Calculations on tetragonal CoPtSi (P4/nmm) with r²SCAN yield a phonon-induced electrical resistivity parallel to the basal plane at room temperature of 27.73 μΩ cm, a c-axis ρ$_{e}$-ph at room temperature of 19.86 μΩ cm, a total EPC strength λ of 0.303 and an electron mean free path (EMFP) at room temperature of 5.152 nm. With r²SCAN, we obtain for tetragonal AuPdSc$_{2}$ (P4/mmm) a phonon-induced electrical resistivity parallel to the basal plane at room temperature of 23.86 μΩ cm, a c-axis ρ$_{e}$-ph at room temperature of 23.19 μΩ cm, a total EPC strength λ of 0.636 and an electron mean free path (EMFP) at room temperature of 3.834 nm. With GGA-PBEsol, we obtain for TiAl3-type InPd$_{3}$ a phonon-induced electrical resistivity parallel to the basal plane at room temperature of 5.167 μΩ cm, a c-axis ρ$_{e}$-ph at room temperature of 3.734 μΩ cm, a total EPC strength λ of 0.127 and an electron mean free path (EMFP) at room temperature of 25.03 nm. Calculations on tetragonal Pd$_{5}$MgP (P4/mmm) with r²SCAN yield a phonon-induced electrical resistivity parallel to the basal plane at room temperature of 12.74 μΩ cm, a c-axis ρ$_{e}$-ph at room temperature of 8.718 μΩ cm, a total EPC strength λ of 0.172 and an electron mean free path (EMFP) at room temperature of 18.12 nm. Calculations on hexagonal RuMoNbC (P$\bar{6}$m2) with r²SCAN yield a phonon-induced electrical resistivity parallel to the basal plane at room temperature of 38.32 μΩ cm, a c-axis ρ$_{e}$-ph at room temperature of 64.48 μΩ cm, a total EPC strength λ of 0.814 and an electron mean free path (EMFP) at room temperature of 2.415 nm. Calculations on hexagonal AuAl (P$\bar{6}$m2) (3 + 3 superlattice) with r²SCAN yield a phonon-induced electrical resistivity parallel to the basal plane at room temperature of 9.863 μΩ cm, a c-axis ρ$_{e}$-ph at room temperature of 11.96 μΩ cm, a total EPC strength λ of 0.518 and an electron mean free path (EMFP) at room temperature of 10.74 nm. In the lab, AuAl (monoclinic B31, P21/m) shows a resistivity of 12.4 μΩ cm. With r²SCAN, we obtain for tetragonal PtRh (P4/mmm) a phonon-induced electrical resistivity parallel to the basal plane at room temperature of 7.535 μΩ cm, a c-axis ρ$_{e}$-ph at room temperature of 6.954 μΩ cm, a total EPC strength λ of 0.516 and an electron mean free path (EMFP) at room temperature of 5.371 nm. Calculations on tetragonal Zn$_{4}$AuPt$_{3}$ (P4/mmm) with r²SCAN yield a phonon-induced electrical resistivity parallel to the basal plane at room temperature of 7.096 μΩ cm, a c-axis ρ$_{e}$-ph at room temperature of 5.612 μΩ cm, a total EPC strength λ of 0.339 and an electron mean free path (EMFP) at room temperature of 22.31 nm. Calculations on hexagonal Al$_{2}$Ni (P$\bar{6}$2m) with GGA-PBEsol yield a phonon-induced electrical resistivity parallel to the basal plane at room temperature of 17.43 μΩ cm, a c-axis ρ$_{e}$-ph at room temperature of 20.50 μΩ cm, a total EPC strength λ of 0.406 and an electron mean free path (EMFP) at room temperature of 9.079 nm. With r²SCAN, we obtain for Ge2NiSnSr (I4mm) a phonon-induced electrical resistivity parallel to the basal plane at room temperature of 15.80 μΩ cm, a c-axis ρ$_{e}$-ph at room temperature of 26.95 μΩ cm, a total EPC strength λ of 0.405 and an electron mean free path (EMFP) at room temperature of 8.564 nm. With r²SCAN, we obtain for tetragonal SnCu$_{2}$Ag (I$\bar{4}$m2) a phonon-induced electrical resistivity parallel to the basal plane at room temperature of 7.720 μΩ cm, a c-axis ρ$_{e}$-ph at room temperature of 8.379 μΩ cm, a total EPC strength λ of 0.344 and an electron mean free path (EMFP) at room temperature of 14.04 nm. With r²SCAN, we obtain for TiPt2Cu (I4/mmm) a phonon-induced electrical resistivity parallel to the basal plane at room temperature of 16.23 μΩ cm, a c-axis ρ$_{e}$-ph at room temperature of 5.593 μΩ cm, a total EPC strength λ of 0.191 and an electron mean free path (EMFP) at room temperature of 12.48 nm. Calculations on Ta3Zr3CN2 (P3m1) with r²SCAN yield a phonon-induced electrical resistivity parallel to the basal plane at room temperature of 58.86 μΩ cm, a c-axis ρ$_{e}$-ph at room temperature of 77.26 μΩ cm, a total EPC strength λ of 0.489 and an electron mean free path (EMFP) at room temperature of 5.001 nm. Calculations on tetragonal PdPtMg$_{2}$ (I4/mmm) with r²SCAN yield a phonon-induced electrical resistivity parallel to the basal plane at room temperature of 3.545 μΩ cm, a c-axis ρ$_{e}$-ph at room temperature of 2.553 μΩ cm, a total EPC strength λ of 0.135 and an electron mean free path (EMFP) at room temperature of 43.27 nm. With r²SCAN, we obtain for rhombohedral CuV$_{2}$C (R$\bar{3}$m) (on the lattice of V2RhC) a phonon-induced electrical resistivity parallel to the basal plane at room temperature of 36.28 μΩ cm, a c-axis ρ$_{e}$-ph at room temperature of 38.54 μΩ cm, a total EPC strength λ of 0.585 and an electron mean free path (EMFP) at room temperature of 2.861 nm. Calculations on rhombohedral Sc$_{2}$NO (R$\bar{3}$m) with r²SCAN yield a phonon-induced electrical resistivity parallel to the basal plane at room temperature of 10.35 μΩ cm, a c-axis ρ$_{e}$-ph at room temperature of 13.48 μΩ cm, a total EPC strength λ of 0.347 and an electron mean free path (EMFP) at room temperature of 10.38 nm. Calculations on tetragonal Hf$_{3}$ZrN$_{4}$ (I4/mmm) (on the lattice of ZrTi3N4) with GGA-PBEsol yield a phonon-induced electrical resistivity parallel to the basal plane at room temperature of 6.567 μΩ cm, a c-axis ρ$_{e}$-ph at room temperature of 7.042 μΩ cm, a total EPC strength λ of 0.547 and an electron mean free path (EMFP) at room temperature of 9.629 nm. With r²SCAN, we obtain for hexagonal InNb$_{4}$SiC$_{2}$ (P$\bar{6}$m2) a phonon-induced electrical resistivity parallel to the basal plane at room temperature of 25.69 μΩ cm, a c-axis ρ$_{e}$-ph at room temperature of 73.82 μΩ cm, a total EPC strength λ of 0.350 and an electron mean free path (EMFP) at room temperature of 6.769 nm. With GGA-PBEsol, we obtain for trigonal In$_{3}$P$_{2}$As (P$\bar{3}$m1) (-0.5% uniaxial strain along [0001]) a phonon-induced electrical resistivity parallel to the basal plane at room temperature of 29.05 μΩ cm, a c-axis ρ$_{e}$-ph at room temperature of 27.60 μΩ cm, a total EPC strength λ of 0.869 and an electron mean free path (EMFP) at room temperature of 4.051 nm. Calculations on HfZr2C2 (R-3m) (on the lattice of HfTi2C2) with r²SCAN yield a phonon-induced electrical resistivity parallel to the basal plane at room temperature of 13.00 μΩ cm, a c-axis ρ$_{e}$-ph at room temperature of 19.28 μΩ cm, a total EPC strength λ of 0.169 and an electron mean free path (EMFP) at room temperature of 14.05 nm. With r²SCAN, we obtain for tetragonal AgHfZr (P4/nmm) a phonon-induced electrical resistivity parallel to the basal plane at room temperature of 54.51 μΩ cm, a c-axis ρ$_{e}$-ph at room temperature of 61.20 μΩ cm, a total EPC strength λ of 1.082 and an electron mean free path (EMFP) at room temperature of 3.330 nm. With r²SCAN, we obtain for tetragonal Pt$_{2}$SrAs$_{2}$ (I4/mmm) a phonon-induced electrical resistivity parallel to the basal plane at room temperature of 24.76 μΩ cm, a c-axis ρ$_{e}$-ph at room temperature of 37.81 μΩ cm, a total EPC strength λ of 0.582 and an electron mean free path (EMFP) at room temperature of 6.300 nm. Calculations on trigonal BaSi$_{2}$ (P$\bar{3}$m1) (at 4 GPa) with GGA-PBEsol yield a phonon-induced electrical resistivity parallel to the basal plane at room temperature of 20.17 μΩ cm, a c-axis ρ$_{e}$-ph at room temperature of 39.36 μΩ cm, a total EPC strength λ of 0.432 and an electron mean free path (EMFP) at room temperature of 7.877 nm. Calculations on rhombohedral RhRu$_{2}$ (R32) with r²SCAN yield a phonon-induced electrical resistivity parallel to the basal plane at room temperature of 11.66 μΩ cm, a c-axis ρ$_{e}$-ph at room temperature of 9.689 μΩ cm, a total EPC strength λ of 0.394 and an electron mean free path (EMFP) at room temperature of 7.533 nm.